When ordered NiSi₀.₇₅Ge₀.₂₅ in Pm (-2.25% (010) biaxial strain) is calculated with DFT-PBEsol, the N(E) within ~0.2 eV of EF is 0.263 states/eV per atom.
We ran DFT-PBEsol on Hf2Nb2TiC5 in I4mm and found that its V/N is 11.3 Å3/atom.
We ran DFT-PBEsol on ZrSnH₄ in R3̄m and found that its density of states at the Fermi level is 0.317 states/eV per atom.
We ran PET-OMat-S (machine-learned potential) on Sr2MgOsO6 in Fm-3m and found that its V/N is 12.7 Å3/atom.
We ran MACE-MPA-0 (machine-learned potential) on ordered TiSi₀.₅Ge₀.₅ in C2/m (-1.2% (010) biaxial strain) and found that its V/N is 15.2 Å3/atom.
When Mg₂CdZn₂O₅ in R3m (uniaxially strained by -1.5% along [0001]) is calculated with DFT-r2SCAN, the lattice parameter a is 3.292 Å, the c-axis lattice parameter is 40.19 Å, the mass density is 4.909 g/cm³, the average distance from each atom to its closest neighbor is 1.974 Å, the d_min(O–first shell) is 1.939 Å and the longest O–neighbour distance in the first coordination sphere is 2.203 Å.
We ran vdW-DF-cx on Ta₃VS₁₀ in P4mm (pressure: 2 GPa) and found that its total magnetic moment per atom is 0.04 μB/atom.
When Pb2CGe in P3m1 is calculated with PET-OMat-S (machine-learned potential), the elastic tensor component C44 is 17.73 GPa, the isotropic Poisson ratio (VRH) is 0.360, the polycrystalline P-wave velocity is 2.832 km s⁻¹, the polycrystalline shear wave velocity is 1.323 km s⁻¹ and the Debye temperature from elastic wave velocities is 149.5 K.